Computed values

Task: estimate the revPBE+D3(BJ) result for barium boride (#221) (+3% biaxial strain in the (111) plane, other dimensions held) (remark: without LO-TO splitting).
Answer: highest optical phonon frequency at Γ 1045 cm^-1